Simulation summary

* MgSc2Au2 (space group P4/mbm), (100) surface, 19.1 Å film: optB86b-vdW E_vac − E_F 3.74 eV